Computed values

substrate-free ZrO2 film 6 cation layers thick, cut parallel to the (100) plane of the antipolar Pbca crystal, O exchanged for NH on both surfaces at 1 per 27 Å² each, indexed to lattice parameters 10.1, 5.3 and 5.1 Å | r2SCAN+rVV10 (remark: not checked against measurements; the bare film is only metastable) | formation energy per NH replacing one O of the pristine slab, using NH3 and producing H2O (negative if favorable): 1.260 eV
a free-standing (011) film of 8 cation layers cut from polar orthorhombic (Pca21) Hf0.5Zr0.5O2, polar axis c, Hf and Zr in alternate planes, with 3 × (O replaced by 2 F) on each face per 37 Å² cell | PBEsol on r2SCAN+rVV10 geometries (remark: not checked against measurements; includes the effect of the field from its faces' net charge; the bare film is only metastable) | surface reaction energy for HF on the bare film, per O swapped for 2 F with H2O eliminated (negative if downhill): -1.840 eV
Pca2_1 HfO2 (011) slab in vacuum (12 cation layers), polar c axis, F⁻ adsorption on the positive face and F-for-O substitution on the negative face, 1 of each per 37 Å² surface cell | one-shot HSE06 on r2SCAN+rVV10 orbitals and geometries (remark: not checked against measurements; the bare film is only metastable) | surface charge-pair formation energy E_f with respect to the clean film (per pair, HF in, H2O out, favorable if negative): -4.444 eV | change in ionization potential relative to the bare film (from the bulk VBM, averaged over both surfaces): 1.25 eV